Simulation summary

Ti₃NbSi₂Ge₂ (Pm); SevenNet-0 (machine-learned potential); formation energy: -0.68 eV/atom
CuZr₂As₄ (P-4m2); DFT (r2SCAN); electron-phonon resistivity at 300 K: 18.6 uOhm cm
SnInSb (P3m1), -0.75% uniaxial strain along [0001]; WC (remark: doubtful); mean carrier speed at the Fermi energy: 8.290 10⁵ m/s
Ca3BAsO3 (P63/mmc); SOGGA; orientationally averaged electronic relative permittivity εr,∞: 5.369; n_avg (long-wavelength limit, mean over directions): 2.317; refractive index difference ne − no: -0.156
LuSbO₄ (C2/c); hybrid DFT (HSE06); calculated density: 8.320 g/cm³; mean NN distance: 1.982 Å; a-axis length: 6.878 Å; unit-cell parameter b: 10.83 Å; unit-cell edge length c: 4.997 Å; lattice angle β of the conventional cell: 129.3 deg
NbTiZrN₃ (P3m1); HSE12s; cell volume per atom: 10.5 Å3/atom
Cs2CaThSe4 (P2/m); PET-MAD-S 1.6+D3(BJ) (machine-learned potential); cell volume per atom: 33.9 Å3/atom
Li2BaBiP (I4mm); PET-OMat-S (machine-learned potential); bulk modulus: 36 GPa
Al₇Ag (Cmmm); hybrid DFT (HSE06); calculated VBM–CBM gap: 0.00 eV
Zn₇S₃Te₄ (Imm2); DFT-PBEsol; harmonic mean of the directional hole effective masses: 0.316 m_0; Hill-averaged shear modulus GH: 27.53 GPa; Hill Young's modulus EH: 71.36 GPa; Hill-averaged Poisson ratio: 0.296; isotropic aggregate VP: 4.242 km s⁻¹
ZrGa2 (Cmcm); DFT (LDA); electronic DOS in a window of about ±0.2 eV centered on the Fermi energy: 0.613 states/eV per atom
SrZn2GaSi (I4mm); optB86b-vdW; electronic DOS in a window of about ±0.2 eV centered on the Fermi energy: 0.249 states/eV per atom